- gaseous Mo(CO)5(PH3)⁺, doublet, cation of: pentacarbonyl(phosphine)molybdenum: ωB97X-D3(BJ) distance from the Mo centre to the nearest ligand C atom 2.096 Å, maximum centre-to-ligand Mo–C distance 2.106 Å, interatomic distance d(Mo-P) 2.509 Å, smallest C–Mo–C valence angle 84 degrees, widest C–Mo–C angle 179 degrees, smallest ∠(C–Mo–P) 88 degrees
- a-In–Ga–Zn–O with cation ratio In:Ga:Zn = 4:1:1, O atom (bonded to 2 In and 1 Ga; 3.63 Å from the defect) at interstitial H (charge -1; as a hydroxyl; nearest metals In at 2.4 Å, In at 2.5 Å, In at 2.8 Å, In at 2.9 Å and In at 2.9 Å): HSE06 on r2SCAN geometries (remark: such values missed their lab check; a learned potential made the glass; it may ionize in a larger cell; metals trap two of the electrons, and in HSE06 such forms are almost never as stable as charge +1; includes a lasting rearrangement of the glass) ¹⁷O quadrupolar coupling constant C_Q 4.32 MHz
- amorphous InGaZnO4 cooled from the melt at 3 K/ps, O atom (neighbours Ga at 1.88 Å (which has 4 O), Ga at 1.90 Å (4 O), In at 2.24 Å (5 O), Zn at 2.45 Å (5 O)), defect-free, quenched sample 1, 1 eV broadening, energy scale calibrated to ZnO's measured peak: LAK with a full core hole on r2SCAN geometries (remark: such values missed their lab check; a learned potential made the glass) leading-edge position of the O K-edge XAS at σ_abs = 0.25 Mb 532.39 eV, O K-edge XAS centroid (528–548 eV) 538.62 eV, position of the 1st of 2 absorption peaks at the O K edge 533.9 eV, E_peak (O K-edge XAS, 2nd of 2 peaks) 542.6 eV
- bare Ru(0001), C atom (bonded to O and 2 C, and to Ru of the surface; C-O 1.42 Å, C-C 1.44 to 1.50 Å, C-surface Ru 2.11 Å) of intact adsorbed hexafluoroacetylacetone (enol), coverage 0.99 per nm²: r2SCAN on r2SCAN+rVV10 geometries net Bader charge of the carbon atom in the ground state 0.41 e, net Bader charge of the core-ionized carbon atom, core-hole charge included -0.55 e, increase in the adsorbate's Bader electron population with the core hole (an overestimate of the charge transfer) 0.82